{"compound": "polar orthorhombic (Pca21) ZrO2 with Te on 3.12% of the cation sites", "system": "stress-free, one quasi-random Zr31TeO64 cell, uniform polarization reversal with the polar and spacer layers swapping roles", "method": "r²SCAN+rVV10", "remark": "this method missed its lab check; another path to the same state is lower; real films switch at far lower fields", "ideal coercive field from the steepest point of the switching energy profile, forward [MV/cm]": 16.8, "ideal coercive field from the steepest point of the switching energy profile, backward [MV/cm]": 16.8}
{"compound": "polar orthorhombic (Pca21) Hf0.5Zr0.5O2 with Gd on 6.25% of the cation sites, Si on 3.12% of the cation sites and compensating vacancies on 1.56% of the O sites", "system": "stress-free, one quasi-random Zr15Hf14Gd2SiO63 cell, uniform polarization reversal with the polar and spacer layers swapping roles", "method": "r²SCAN+rVV10", "remark": "this method missed its lab check; includes an atom's hop to another site; real films switch at far lower fields", "ideal coercive field from the steepest point of the switching energy profile, forward [MV/cm]": 6.8, "ideal coercive field from the steepest point of the switching energy profile, backward [MV/cm]": 4.5}
{"compound": "Yb-doped wurtzite GaN with Yb on 8.33% of cation sites", "system": "stress-free, one quasi-random Ga44Yb4N48 cell, uniform polarization reversal through the layered hexagonal structure", "method": "LDA", "remark": "the same calculation in r2SCAN+rVV10 missed its lab check; real films switch at far lower fields", "ideal coercive field from the steepest point of the switching energy profile, forward [MV/cm]": 36.0, "ideal coercive field from the steepest point of the switching energy profile, backward [MV/cm]": 35.9}
{"compound": "polar orthorhombic (Pca21) Hf0.5Zr0.5O2 with Ce on 6.25% of the cation sites", "system": "(111) film at -1% biaxial strain, one quasi-random Hf15Zr15Ce2O64 cell, uniform polarization reversal with oxygen crossing the cation planes, through Pbcm", "method": "r2SCAN", "remark": "the same calculation in r2SCAN+rVV10 missed its lab check; real films switch at far lower fields", "ideal coercive field from the steepest point of the switching energy profile, forward [MV/cm]": 16.1, "ideal coercive field from the steepest point of the switching energy profile, backward [MV/cm]": 16.0}
{"compound": "polar orthorhombic (Pca21) HfO2 with Gd on 6.25% of the cation sites, Si on 3.12% of the cation sites and compensating vacancies on 1.56% of the O sites", "system": "stress-free, one quasi-random Hf29Gd2SiO63 cell, uniform polarization reversal with oxygen crossing the cation planes, through Pbcm", "method": "LDA", "remark": "the same calculation in r2SCAN+rVV10 missed its lab check; real films switch at far lower fields", "ideal coercive field from the steepest point of the switching energy profile, forward [MV/cm]": 21.6, "ideal coercive field from the steepest point of the switching energy profile, backward [MV/cm]": 21.1}
{"compound": "polar orthorhombic (Pca2_1) HfO2, Y on 6.25% of cation sites, Ce on 3.12% of cation sites, compensating O vacancies on 1.56% of O sites", "system": "stress-free, one quasi-random Hf29Y2CeO63 cell, uniform polarization reversal with oxygen crossing the cation planes, through Pbcm", "method": "r²SCAN+rVV10", "remark": "this method missed its lab check; real films switch at far lower fields", "ideal coercive field from the steepest point of the switching energy profile, forward [MV/cm]": 16.7, "ideal coercive field from the steepest point of the switching energy profile, backward [MV/cm]": 19.6}
{"compound": "wurtzite AlN with Mg on 4.17% of the cation sites and Sn on 4.17% of the cation sites", "system": "stress-free, one quasi-random Al44Mg2Sn2N48 cell, uniform polarization reversal through the layered hexagonal structure", "method": "LDA", "remark": "the same calculation in r2SCAN+rVV10 missed its lab check; real films switch at far lower fields", "ideal coercive field from the steepest point of the switching energy profile, forward [MV/cm]": 27.1, "ideal coercive field from the steepest point of the switching energy profile, backward [MV/cm]": 27.0}
{"compound": "wurtzite AlN with Sc on 27.1% of the cation sites", "system": "(0001) film at 0% biaxial strain, one quasi-random Al35Sc13N48 cell, uniform polarization reversal through the layered hexagonal structure", "method": "PBEsol", "remark": "the same calculation in r2SCAN+rVV10 missed its lab check; real films switch at far lower fields", "ideal coercive field from the steepest point of the switching energy profile, forward [MV/cm]": 22.8, "ideal coercive field from the steepest point of the switching energy profile, backward [MV/cm]": 22.5}